Simulation summary

Compound  Case  Theory  Remark  Result
otherwise clean Si(001)-(2×1)  reaction I* + H* → HI(g) (recombinative desorption) at neighbouring atoms of two dimers in one row (Si-I and Ge-H), 2.36 nm² surface cell  r2SCAN+rVV10  this method missed its lab check on barriers; a state with two lone dangling bonds may have a lower, spin-polarized form; no saddle was found  activation barrier 2.46 eV
a-GaZnO (Ga:Zn = 5:1)  Ga atom (bonded to 5 O; 2.44 Å from the defect) at interstitial H (charge +1; as a hydroxyl; nearest metals Ga at 2.3 Å, Ga at 2.4 Å, Ga at 2.7 Å, Ga at 2.9 Å and Ga at 3.0 Å)  DFT (r2SCAN)  not checked against measurements; a learned potential made the glass; without the cell's charged background, about 0.2 eV higher per unit of positive charge; with the core hole its sign may differ  initial-state Ga 1s binding-energy shift (relative to its element's mean in the defect-free film) 0.12 eV; initial-state Ga 1s binding-energy shift (relative to the same atom without the defect) 0.30 eV
interstitial Si near the interface of HfO2/SiO2 on Si(001)  2.2 Å into the amorphous SiO2 from interface 2, the first interface of SiO2 with HfO2, bonded to 4 O at charge +2, bonded to 2 O at charge 0  TASK  one site in one model; a metastable level in HSE06; includes a wider rearrangement of the stack; the defect moves or rebonds away from this site; its depth differs with its charge; the same calculation in HSE06 missed its lab check  transition level above valence band of Si (+1/0) 0.01 eV
C2H5-precovered Mo(110) (3.6 C2H5 per nm²) with adsorbed MoO2Br2  1.12 nm² surface supercell  rev-vdW-DF2  this method missed its lab check on clean surfaces; the layer rearranges into a higher form than its reference, and a lower one may exist; it may split as it lands  change in adsorption energy from the clean surface (positive if weaker) 0.67 eV